[r2SCAN+rVV10] Li2NaSb(111) surface (Fm-3m, #225): E_vac − E_VBM = 2.60 eV
[HSEsol] Li24Nb7O32W (Cm, #8) (remark: the magnetic order is undecided): maximum magnetic moment on an individual atom = 0.35 μB, magnetization = 0.02 T
[r²SCAN] Ca3MnO6Zn (R-3c, #167): shear modulus of elasticity = 75 GPa, Young's modulus = 191 GPa
[an optimally tuned hybrid (PBE-based, with a spin-orbit correction)] PbSb2O6-type CaSb2O6 (P-31m): calculated direct–fundamental bandgap difference (optimally tuned hybrid functional) = 0.35 eV
[r²SCAN] Cr2V3(107) surface (I4/mmm, #139): E_vac − E_F = 4.19 eV
[r²SCAN] Al4LaSr (F-43m, #216): enthalpy of formation = -0.40 eV per atom
[r²SCAN] HgO32Te8Zn7(021) surface (C2, #5): γ_surf = 0.74 J/m^2
[r²SCAN] F6ORa4 (P42/nmc, #137): enthalpy of formation = -3.76 eV per atom
[r²SCAN] AlFe8Hf3 (R3m, #160): shear modulus of elasticity = 88 GPa, Young's modulus = 222 GPa
[r²SCAN] Ag16AsIn15S16Se16(10-1) surface (C2, #5): γ_surf = 0.56 J/m^2
[r2SCAN+U] K3Mn2O8 (R-3m, #166): shear modulus of elasticity = 16 GPa, Young's modulus = 42 GPa
[r²SCAN] CuZr2(20-3) surface (C2/m, #12): γ_surf = 1.84 J/m^2
[r²SCAN] B3LaNiO7 (Cmme, #67): shear modulus of elasticity = 123 GPa, Young's modulus = 308 GPa
[the study of adsorption in HSE06 (starting from r2SCAN's structures)] Ti2ZnN (Cmcm), (010) surface: ΔE_H* (HSE06) = -0.69 eV, OH adsorption energy (HSE06) = -0.921 eV, HSE06 adsorption energy difference E_ads(H) − E_ads(OH) = 0.23 eV
[r²SCAN] AlIrO4 (P21/c, #14): V/N = 9.8 Å³/atom
[r²SCAN] B4HoNb (P6/mmm, #191): V/N = 10.3 Å³/atom